Simulation summary

crystal, space group, system, theory, E_f [eV]
Li₃SbTe₄, "P4̄3m, No. 215", "neutral lithium vacancy (V_Li), 32-atom supercell, elemental reference states", DFT (PBE), 2.67